DFT results

When the Ti_Hf–Vac_O complex in monoclinic HfO₂ in No. 14 (charge -1, spin 1/2, on the O site with 3 Hf at a mean 2.08 Å, about C1 symmetry, nucleus: O with 3 Hf at 2.10 to 2.22 Å and 1 Ti at 2.19 Å, 2.19 Å from the atom with the most spin) is calculated with DD-PBE0 on HSE06 geometries, the ¹⁷O isotropic hyperfine coupling constant is 3.00 MHz, the ¹⁷O dipolar hyperfine coupling T (A∥ = a_iso + 2T) is 1.79 MHz, the ¹⁷O C_Q is 0.90 MHz and the spin density integrated over the atom's Voronoi cell is 0.015 electrons. We ran r2SCAN+rVV10 on Sc-doped monoclinic HfO₂ (P21/c) with Sc on 6.25% of cation sites and charge-compensating vacancies on 1.56% of O sites (coherent with the (111) plane of the polar phase at -3% biaxial strain, in its own most stable orientation, one SQS supercell (Hf₃₀Sc₂O₆₃)) (remark: the monoclinic phase is strongly distorted) and found that its crystallographic density is 9.927 g/cc and its effective polar phonon frequency is 321 1/cm. When the non-polar Pbcn phase of Hf₀.₅Zr₀.₅O₂ with 3.12% of the cations replaced by Al and 3.12% by Ta (stress-free, Hf₁₅Zr₁₅AlTaO₆₄ SQS supercell, one configuration) is calculated with r2SCAN+rVV10, the volume/cation is 36.15 Å3. We ran r2SCAN ΔSCF on r2SCAN+rVV10 geometries on a P atom (bonded to 3 H, and to Al of the surface) of intact adsorbed PH3 on pristine (0001) facet of α-phase Al₂O₃ (coverage 0.73 × 10¹⁴ cm⁻²) (remark: its lab check passed, but had no case like this) and found that its P 2p3/2 core ionization energy (relative to the vacuum level of the surface with no adsorbate, calibrated using one experimental peak) is 137.76 eV. When CH₃CH(CH₃)NCCH₃(a) → CH₃C(CH₃)NCCH₃(a) + H(a) on the Al-terminated (001) face of θ-CuAl₂ is calculated with RPBE//rev-vdW-DF2 (remark: not checked against measurements), the Δ_rE for separately adsorbed species is 0.37 eV. We ran scalar-relativistic r2SCAN on the Ba + Pb system (two neutral atoms in free space) (lowest-energy electronic state found) and found that its HOMO energy at 0.4 Å is -5.38 eV, its HOMO energy at 0.45 Å is -4.41 eV, its HOMO energy at 0.5 Å is -4.43 eV, its HOMO energy at 0.6 Å is -5.01 eV, its HOMO energy at 0.7 Å is -2.68 eV and its HOMO energy at 0.8 Å is -3.43 eV. We ran PBEsol on r2SCAN+rVV10 geometries on perovskite SrSnO3 ((001) film at -1% biaxial strain, space group P21/m, pseudocubic axes a ≤ b) (remark: not checked against measurements) and found that its average Born effective charge of O along the a axis is -2.26 e, its mean O BEC along b is -2.25 e and its ⟨Z*_cc⟩ of O is -2.29 e. We ran PBE0-D3(BJ)/SMD//B3LYP-D4 on the aqueous cleavage of the B-N bond of B(OH)2-NHBH2 (a cluster model of boron nitride) by HF with H3O⁺ (3 further explicit waters, etchant at 1 mol/L, its parts already together, associative path) (remark: this method missed its lab check) and found that its TS4 free energy referenced to the infinitely separated reactants (B–N bond rupture and H transfer, 25 °C) is 39.2 kJ mol⁻¹ and its ΔG(separated reactants → product complex) at 25 °C is -3.3 kJ mol⁻¹. We ran r2SCAN+rVV10 on θ-TaN(0001), with a full layer of NH in the places of the next N (remark: an idealized termination) and found that its work function Φ is 2.97 eV. When an O atom (neighbours Zn at 1.91 Å (which has 4 O), Zn at 1.93 Å (4 O), Zn at 2.00 Å (4 O), In at 2.11 Å (6 O)) in amorphous In-Zn mixed oxide with a molar In-to-Zn ratio of 1:3 (pristine, quenched model 3) is calculated with LAK ΔSCF on r2SCAN geometries (remark: not checked against measurements; a learned potential made the glass), the O 1s XPS binding energy shift vs. the mean over O atoms in the defect-free film is 0.06 eV. When the band of the symmetric C-H stretch of CH3 bonded to O (one mode per cell) at the reacting site after the step O-H* + Hf(MeCp)2Me(OMe) → O-Hf(MeCp)2(OMe)* + CH4 on hydroxylated (101) face of α-cristobalite SiO₂ with 4.9 OH nm⁻² present as single silanols (lateral cell size 1.6 nm²) is calculated with rev-vdW-DF2 (remark: such values missed their lab check in r2SCAN+rVV10; the product may have lower forms), the harmonic frequency is 2901 1/cm. When an H atom (neighbours Ga at 1.58 Å (which has 3 O), In at 2.35 Å (4 O); nearest O at 2.51 and 2.53 Å) at an O vacancy holding one H (charge +1; as H on metal; the missing O was bonded to 1 In, 2 Ga and 1 Zn; nearest metals Ga at 1.7 Å, In at 2.5 Å, Ga at 2.6 Å, Zn at 2.7 Å and Ga at 3.4 Å) in amorphous InGaZnO4 of low density (5.53 g/cm³) is calculated with LAK on r2SCAN geometries (remark: such values missed their lab check, which had only other elements; a learned potential made the glass), the ²H quadrupole coupling C_Q (eQV_zz/h) is 0.068 MHz and the η_Q is 0.29. When ZrO₂:Al,Sc (antipolar Pbca, Al = 3.12% of cations, Sc = 3.12% of cations, compensating V_O = 1.56% of O sites) (stress-free, Zr₃₀AlScO₆₃ SQS supercell, one configuration) is calculated with r²SCAN (remark: not checked against measurements), the calculated VBM–CBM gap (counting any defect levels) is 4.22 eV. When an interstitial O2 molecule in amorphous In-Ga-Zn oxide (In:Ga:Zn = 1:3:2) (at a site beside a void where it rests at charge 0 as a triplet O2 molecule, with O bonded to no metal, and O bonded to no metal) is calculated with HISS (remark: a learned potential made the glass; not checked against measurements, and a related check on crystals missed; one site in one model), the (0/2−) charge transition level below the CBM is 1.14 eV, the (0/−) charge transition level below the CBM is 1.76 eV and the (−/2−) charge transition level below the CBM is 0.52 eV. We ran one-shot HSE06 on r2SCAN+rVV10 orbitals and geometries on an unsupported 8-cation-layer Hf₀.₅Zr₀.₅O₂ (001) slab cleaved from the tetragonal P42/nmc phase (indexed on a 3.6 × 3.6 × 5.2 Å cell, Hf and Zr in alternate planes, in-plane lattice relaxed, with areas as cut, bare) (remark: not checked against measurements) and found that its relative energy of the parent bulk polymorph, referenced to bulk monoclinic P21/c is 125.5 meV per cation. We ran HSE06+D3(BJ)//r2SCAN+rVV10 on a single Ir adatom on Si(100)-(2×1), with one H on each dimer atom (including any reaction with the surface) (remark: the same calculation in r2SCAN+rVV10 missed its lab check; it reacts with the surface, and a lower structure may well be missing; the program warned about an electronic state) and found that its adsorption energy relative to the isolated gas-phase atom (positive = exothermic) is 5.43 eV. We ran B3LYP-D4/C-PCM on the first transition state in the aqueous cleavage of the Si-N bond of Si(OH)3-NHSiH3 (a cluster model of silicon nitride) by F⁻ (1 further explicit water, etchant at 1 mol/L, associative path; at this point: Si-F forms) and found that its d(Si–N) for the bond to the leaving group is 1.714 Å, its imag. freq. (abs. value) is 141 1/cm, its bond-forming Si–F distance is 2.276 Å and its angle between the forming bond and the leaving-group bond is 78 °. We ran optB88-vdW//PBE0-D3(BJ) on the gas-phase reaction Ir(hfac)(CO)2 → Ir(CO)2 + hfac (hfac: hexafluoroacetylacetonate) (remark: not checked against measurements; spin-orbit coupling is treated only roughly) and found that its ΔH_r(T = 298 K) is 454.7 kJ mol⁻¹. When SrTiO₃ with the perovskite structure ((110) film clamped to the lattice of SrVO3, space group Imm2, pseudocubic axes a ≤ b) is calculated with PBEsol (remark: not checked against measurements; functionals disagree on whether it's polar; omits the quantum motion that keeps real SrTiO3 non-polar), the avg. Ti polar shift ∥ a is 0.035 Å, the b component of the average Ti polar displacement is 0.035 Å and the average c-axis polar displacement of titanium atoms is 0.000 Å. We ran r²SCAN on substitutional Cu on the Al site at the Σ3 (111)[11̄0] symmetric tilt grain boundary of CsCl-type RhAl (solute at its minimum-energy site, area per solute 0.61 nm²) and found that its distance from the Cu solute to the nearest Al atom is 2.25 Å, its distance from the Cu solute to the nearest Rh atom is 2.53 Å and its Voronoi atomic volume of segregated Cu is 13.7 Å3. We ran HSE06 (partly with r2SCAN force constants) + T-matrix and Boltzmann transport on the Na_C defect in 3C-SiC (q = +3, Na relaxed off-site, no electron–phonon scattering, defect density 1e20 cm⁻³, T = 300 K, relaxation time approximation) (remark: the same calculation in r2SCAN missed its lab check on dopants that give free carriers; the defect's scattering is probably a little low; from a small supercell, whose images affect the defect strongly; rough, as an atom is too loosely held to be harmonic) and found that its ν at 50% cumulative κ_L is 6.1 THz and its mean free path below which phonons carry 50% of the heat is 93 nm. We ran ωB97M-V//ωB97X-D3(BJ) on the reaction Ge(OH)₄(g) + e⁻ → Ge(OH)₃(g) + OH⁺(g) + 2e⁻ (remark: not checked against measurements) and found that its thermochemical threshold E_th(0 K) is 17.40 eV. When the reaction RhO(Cp)* → Rh(Cp)* + O* on Rh(111) is calculated with RPBE//rev-vdW-DF2 (remark: this method puts whole depositions too far uphill), the Δ_rE for separately adsorbed species is -0.36 eV. When the fourth transition state in the aqueous cleavage of the Hf-O bond of Hf(OH)2F-OHf(OH)3 (a cluster model of HfO2) by H2O2 (keeping its O-O bond) (3 further explicit waters, etchant at 1 mol/L, a path on which the metal first binds the new group; at this point: Hf-O forms and H transfer) is calculated with B3LYP-D4/C-PCM, the d(Hf–O) for the bond to the leaving group is 2.366 Å, the imag. freq. (abs. value) is 563 1/cm, the bond-forming Hf–O distance is 2.169 Å and the angle between the forming bond and the leaving-group bond is 83 °.